A phosphorus-on-nitrogen substitution (PN) in wurtzite aluminum nitride in P6_3mc, #186 (charge +3, spin 1/2, about C1 symmetry, nucleus: Al with 4 N at 1.87 to 2.01 Å, 3.06 Å from the atom with the most spin) was studied in r2SCAN on HSE06 geometries (remark: a lower, rearranged state exists; the isotropic part lacks core polarization), where its ²⁷Al isotropic hyperfine coupling constant equals 13.0 MHz and its ²⁷Al anisotropic hyperfine constant b (A∥ = a + 2b) equals 1.74 MHz. the gas-phase dissociative ionization e⁻ + In(vinyl) → In + C2H3⁺ + 2 e⁻ was studied in B2GP-PLYP-D3(BJ)//ωB97X-D3(BJ) (remark: not checked against measurements), where its minimum energy thermochemically required for the reaction at 0 K equals 11.20 eV. Within r2SCAN+rVV10, CH4 adsorbed on a β-Si3N4(0001) surface terminated with 6.0 NH2 nm⁻² and 6.0 NH nm⁻² (coverage 0.67 per nm², intact) is found to have a slab deformation energy of 0.00 eV, an adsorbate preparation energy of 0.00 eV, an interaction term of the adsorption energy, with adsorbate and surface in their deformed geometries of -0.15 eV, a nonlocal correlation contribution to the adsorption energy (dispersion) of -0.09 eV, a zero-point vibrational energy difference upon adsorption of 0.02 eV and a highest adsorbate harmonic frequency of 3154 cm-1. Within r2SCAN+rVV10//rev-vdW-DF2, the RhCl2 + H → RhCl + HCl reaction with all species adsorbed on Al/Rh-terminated RhAl(110) (remark: the same calculation in rev-vdW-DF2 missed its lab check; only an estimate, as no saddle converged; the top lies below the separated reactants or products) is found to have an E_TS − E_IS, with the reactants adsorbed separately as the initial state of 1.90 eV. Within harmonic transition-state theory on r2SCAN+rVV10//rev-vdW-DF2, the dissociation of adsorbed WHCl4 into adsorbed WCl4 and H on W(110) (remark: the same calculation in rev-vdW-DF2 missed its lab check on barriers) is found to have a log10(k_1/s⁻¹), forward step, T = 200 °C of 9.8, a log10(k_1/s⁻¹), forward step, T = 300 °C of 10.4, a log10(k_1/s⁻¹), forward step, T = 400 °C of 10.9 and a log10 of the reverse rate constant in s⁻¹ at 300 °C, per site at unit coverages of 6.6. Within DFT (r2SCAN), an O atom (bonded to 1 In, 1 Ga and 2 Zn; 3.37 Å from the defect) at an O vacancy (charge +2; the missing O was bonded to 1 In, 1 Ga and 1 Zn; nearest metals In at 2.1 Å, Zn at 2.2 Å, Ga at 2.4 Å, Zn at 2.9 Å and Zn at 3.0 Å) in a-InGaZnO4 (remark: such values missed their lab check; a learned potential made the glass) is found to have a ¹⁷O NMR quadrupolar coupling parameter C_Q of 1.84 MHz and a quadrupolar asymmetry of 0.18. Co adatom on free-standing 1T-phase PtSe2 monolayer with a single Pt monovacancy was studied in r2SCAN+rVV10 (remark: this method missed its lab check; a much deeper state that heals the lattice may be missing; a lower state that displaces an atom of the sheet isn't counted), where its adsorption energy at the most stable site, relative to the isolated atom (positive = bound) equals 4.98 eV, its energy of the Co atom at its global minimum site, bulk Co as reference equals -0.08 eV and its energy of the lowest-energy site referenced to the adatom on the pristine sheet equals -2.67 eV. A neutral As atom on N's site in H-covered 2×2 GaN(0001) with adsorbed N adatoms (1.05 nm² cell) was studied in HSE06-D3(BJ)//r2SCAN+rVV10 (remark: r2SCAN+rVV10 missed its lab check), where its segregation energy from the sixth atomic layer to an adatom's place (negative if favourable) equals -2.96 eV, its ΔE_seg(L6→L2), negative for favourable segregation equals -3.86 eV and its E_seg(6→4), negative = favourable equals -0.32 eV. Within ωB97M-V//ωB97X-D3(BJ), gaseous AlH(OEt)⁻ (anion of: ethoxohydridoaluminium) is found to have a spin multiplicity of the ground state of 1. wurtzite-type AlN with indium substituted on 4.17% and lutetium on 4.17% of the cation sites (stress-free, one quasi-random Al44In2Lu2N48 cell, single domain) was studied in DFT (r2SCAN) (remark: not checked against measurements), where its e33 equals 1.51 C m⁻², its e31 equals -0.60 C m⁻², its e15 equals -0.31 C m⁻² and its e31,f equals -1.07 C m⁻². Substitutional chlorine (ClC) in diamond (carbon) (charge -1, 2 unpaired electrons, no free-carrier scattering) was studied in HSE06 (partly with r2SCAN force constants) + T-matrix and Boltzmann transport (remark: the same calculation in r2SCAN missed its lab check on dopants that give free carriers; leaves out scattering by the defect's spin or reorientation; from a small supercell, whose images affect the defect strongly), where its lattice contribution to the thermal conductivity at 300 K with 1 × 10¹⁷ defects per cm³ equals 2590 W/(m·K), its lattice thermal conductivity (LTC) with 1 × 10^18 defects/cm^3 at T = 300 K equals 2400 W/(m·K), its phonon thermal conductivity at 300 K and a defect density of 1 × 10¹⁹ cm⁻³ equals 1610 W/(m·K) and its κ_ph (T = 300 K, N_def = 1 × 10²⁰ cm⁻³) equals 651 W/(m·K). Within rev-vdW-DF2, the fragmentation of surface-bound SiI into adsorbed I and Si atoms on the Ni-terminated (100) facet of δ-Ni2Si (Miller indices for b < a < c) (remark: not checked against measurements; a bond is so stretched that an adsorbate may be little more than its pieces; the surface itself rearranges) is found to have a ΔE_rxn (species adsorbed separately) of -0.52 eV.